| Formula | Symmetry | System | Method | Remark | Result |
|---|---|---|---|---|---|
| D03 Fe₃Ga | Fm-3m | - | PBEsol+DMFT | - | max. long-lived d moment (PM state) 2.350 μ_B; largest instantaneous d-shell moment m_inst 2.629 μ_B |
| hR24-WB₃ | - | vanadium-for-W substitution, doped with 25% vanadium | PBEsol+DMFT | - | max. long-lived d moment (PM state) 0.073 μ_B; largest instantaneous d-shell moment m_inst 1.742 μ_B |
| La2Ni4GeP3 | P4mm | - | PBEsol+DMFT | - | max. long-lived d moment (PM state) 0.040 μ_B; largest instantaneous d-shell moment m_inst 0.990 μ_B |
| hexagonal RuCo₅Cu₂ | P-6m2 | - | PBEsol+DMFT | - | max. long-lived d moment (PM state) 0.797 μ_B; largest instantaneous d-shell moment m_inst 1.613 μ_B |
| tetragonal TiCo₂Cu | P4/mmm | - | PBEsol+DMFT | - | max. long-lived d moment (PM state) 0.345 μ_B; largest instantaneous d-shell moment m_inst 1.621 μ_B |
| tetragonal Zr₂FePt₉ | P4/mmm | - | PBEsol+DMFT | not the ground state | max. long-lived d moment (PM state) 3.050 μ_B; largest instantaneous d-shell moment m_inst 3.155 μ_B |
| CsPdO6I | P312 | neutral O vacancy, 27-atom cell | PBEsol+DMFT | - | max. long-lived d moment (PM state) 0.036 μ_B; largest instantaneous d-shell moment m_inst 1.118 μ_B |
| hexagonal Fe₂Mo | P6₃/mmc | - | PBEsol+DMFT | - | max. long-lived d moment (PM state) 0.561 μ_B; largest instantaneous d-shell moment m_inst 1.882 μ_B; ratio of the quasiparticle effective mass to the band mass 1.594 |
| tetragonal La₂Ni₄AlP₃ | P-4m2 | Ga_{Al}, site fraction 1/4 | PBEsol+DMFT | - | max. long-lived d moment (PM state) 0.079 μ_B; largest instantaneous d-shell moment m_inst 1.007 μ_B |
| Mn2Rh3Ge | P-3m1 | neutral Rh-on-Ge antisite, 36-atom cell | PBEsol+DMFT | - | max. long-lived d moment (PM state) 3.844 μ_B; largest instantaneous d-shell moment m_inst 3.963 μ_B |
| rhombohedral Ti₈C₄NO₃ | R-3m | - | PBEsol+DMFT | - | max. long-lived d moment (PM state) 0.070 μ_B; largest instantaneous d-shell moment m_inst 1.508 μ_B |
| D03 Fe₃Al | - | Sb_{Al}, site fraction 1/8 | PBEsol+DMFT | - | max. long-lived d moment (PM state) 2.339 μ_B; largest instantaneous d-shell moment m_inst 2.619 μ_B |